When Re3WS4Se4 in R3m is calculated with rev-vdW-DF2 (remark: doubtful: it includes the strain energy of another functional's geometry), the formation energy referenced to the R3m phases of WSSe and ReSSe is -28.34 meV per atom.